DFT results

Within rev-vdW-DF2, a neutral Se vacancy (next to 3 Mo) in NbMoSe4 [P-6m2] (24-atom cell) is found to have a mean outward NN displacement Δr around the defect of -0.027 Å and a largest displacement magnitude among host-lattice atoms of 0.039 Å.